Si dangling bond backed by two O and one Si near the SiO2/Si(001) interface (model 2), 0.9 Å into the amorphous SiO2 from interface 1, total charge 0, reaction: Si-H + H2O → Si-OH + H2 by RPBE + transition-state theory with a kT/h prefactor (remark: one path at one site in one model; the products have a lower arrangement; not checked against measurements) => log10 of the ZPE-corrected reverse rate constant in s⁻¹ at 125 °C -2.1, log10 of the ZPE-corrected reverse rate constant in s⁻¹ at 400 °C 4.3